Simulation summary

| compound | system | functional | q_IAO(Pt) [e] | mean intrinsic atomic orbital charge per pyrazole ligand [e] | average net charge per water ligand from IAO population analysis [e] | q_IAO(most positive H) [e] |
|---|---|---|---|---|---|---|
| [Pt(C3H4N2)2(H2O)2]²⁺(aq) | square planar, singlet, ligand bound by 2 ring N, protonated at ring N ×2; ligand, in any protonation state: pyrazole | ωB97M-V/SMD//B3LYP-D4 with no outer waters | 0.88 | 0.34 | 0.22 | 0.456 |